We ran r2SCAN on PBEsol geometries on amorphous Ta54C36N10 (melt-quenched) (remark: some light atoms bonded to each other; one sample is partly crystalline; a learned potential made the glass) and found that its rough share of the projected density of states at the Fermi level (on Ta) is 89 %, its rough share of the projected density of states at the Fermi level (on C) is 8 % and its rough share of the projected density of states at the Fermi level (on N) is 3 %.
When a C atom (bonded to H, 2 C and Mg, and to Ir of the surface) of intact adsorbed MgCp2 on Ir(111)-(2×2) with 0.25 ML of O in fcc sites (surface concentration Γ = 0.98 nm⁻²) is calculated with PBEsol ΔSCF on r2SCAN+rVV10 geometries (remark: its lab check passed, but had no case like this; partly dissociated, with a bond stretched by over 18%), the core-level C 1s binding energy (from the Fermi level, calibrated to one measured line) is 284.10 eV.
When a surface N atom (bonded to 4 Si; 1.9 Å below the surface's top heavy atom; one of 3 alike) of clean (10-10) surface of β-Si3N4 is calculated with r2SCAN ΔSCF on r2SCAN+rVV10 geometries (remark: its lab check passed, but had no case like this), the core-level N 1s binding energy (from the vacuum level, calibrated to one measured line) is 404.13 eV.
When the reaction Ru(tmm)(CO)3 → Ru(tmm)(CO)2* + CO (Ru(tmm)(CO)3 = tricarbonyl(trimethylenemethane)ruthenium) at a full inhibitor layer of butanethiol (bound by BuSH + OH* → C4H9S* + H2O; 3.8 per nm²) on disordered RuO2 layer on Ru(0001), with 3.8 OH per nm² (a model of ruthenium's native oxide) (1.57 nm² cell, gas at 10 Pa) is calculated with transition-state theory on optB88-vdW//r2SCAN+rVV10 (remark: not checked against measurements; a higher saddle may lie on the way; from a constrained structure, not a true saddle; its electronic state is in doubt; one patch of a glass that a learned potential made; other bonds change too; the true top may be higher; with estimated vibrations), the log10 of the rate constant of the reaction from the adsorbed state in s⁻¹ (250 °C) is -17.5.